Computed values

At the HSE level, LiSrAs(010) (No. 62) (6.7 Å film) shows a specific surface energy of 0.71 J m⁻².

According to GAM, Cs2CaCl2I2(100) (No. 139) (10.8 Å film) (remark: doubtful: it includes the strain energy of another functional's geometry) has a specific surface energy of 0.19 J m⁻².